Calculated properties

Compound	Space group	Theory	Absorption of a small sphere in water (400 to 700 nm) [μm²/μm³]	Absorption of a small sphere in water (700 to 1350 nm) [μm²/μm³]
Y3Mg3RhZn2	P-62m	r2SCAN	26	6.4